Calculated properties

TiMnTe4 [P-3m1]
functional: rVV10
B_0: 33 GPa